Au3InSbBi (space group P21/m)
functional: rev-vdW-DF2
computed band gap: 0.00 eV

BaPdInSn2 (space group I4mm), (100) surface, 9.7 Å film
functional: GGA-PBEsol
computed band gap: 0.00 eV

Co1 Fe1 Pd2(100) slab (space group I4/mmm), 7.5 Å thick layer
functional: HSE06 hybrid DFT
computed band gap: 0.00 eV

ordered In0.25Al0.25Ga0.5P0.75Sb0.25 (space group Pm)
functional: HSE06 hybrid DFT
computed band gap: 0.51 eV

Pd2InAl (space group P4/mmm)
functional: HSE06 hybrid DFT
computed band gap: 0.00 eV

Cs1 La1 Te2(11-20) slab (space group R-3m), 11.7 Å thick layer
functional: HSE06 hybrid DFT
computed band gap: 2.05 eV

Cu4 Sc1 Y5(110) slab (space group P4/mmm), 7.3 Å thick layer
functional: HISS
computed band gap: 0.00 eV

Nb2 Ni1 S4 Te2 (space group C2/m)
functional: rMS-RPBEl
computed band gap: 0.00 eV